Computed values

Q: What does HSE06 give for RbC$_2$H (space group P4/nmm, No. 129)?
A: The calculated E$_g$ (direct) is 6.24 eV.

Task: estimate the HSE06 result for Ca(SCN)$_2$ (space group Pm, No. 6).
Answer: calculated E$_g$ (direct) 4.54 eV

Task: estimate the r²SCAN+rVV10 result for Ge$_2$P$_2$S$_6$ (space group P-1, No. 2).
Answer: calculated E$_g$ (direct) 1.89 eV

Task: estimate the HSE06 result for Ba$_2$InTaO$_6$ (space group Fm-3m, No. 225).
Answer: calculated E$_g$ (direct) 5.93 eV

Q: What does HSE06 give for NaVN$_2$ (space group R-3m, No. 166)?
A: The calculated E$_g$ (direct) is 0.27 eV.

Task: estimate the HSE06 result for Hg4As2BrCl (space group Pmma).
Answer: calculated E$_g$ (direct) 1.15 eV

Task: estimate the HSE06 result for K$_2$Mg(CO$_3$)$_2$ (space group R-3m, No. 166).
Answer: calculated E$_g$ (direct) 6.18 eV

Task: estimate the HSE06 result for Si$_7$AsH$_7$ (space group Pm, No. 6).
Answer: calculated E$_g$ (direct) 2.73 eV